Calculated properties

Rh<sub>2</sub>Ru in I4/mmm, neutral Ru monovacancy, 27-atom cell, Ru-rich / HSE (remark: doubtful: it includes the strain energy of another functional's geometry) / E<sub>f</sub> 2.67 eV
Ga<sub>2</sub>Na<sub>2</sub>O<sub>2</sub>SSe in Pm, neutral Se monovacancy, 32-atom cell, from the pure elements / r²SCAN / E<sub>f</sub> 2.74 eV